At the r2SCAN level, a 2D sheet of hexagonal MoSeTe (space group P63mc) (1 layer) shows a computed smallest direct gap of 1.379 eV.
According to r²SCAN+rVV10, a 2D sheet of β-CdH2O2 (1 layer) has a computed smallest direct gap of 2.829 eV.
According to HSE06@PBE, the (010) surface of orthorhombic Na2PtO2 (space group Immm) (4.6 Å film) (remark: doubtful: the step to a band edge, which was taken from another method's bands, may not hold here) has a computed smallest direct gap of 1.523 eV.
According to PBE+D3(BJ), the (11-20) surface of trigonal Ge3Si2C (space group P3m1) (7.4 Å film) (remark: doubtful: the gap is so narrow that the bands may be crossed or inverted) has a computed smallest direct gap of 0.133 eV.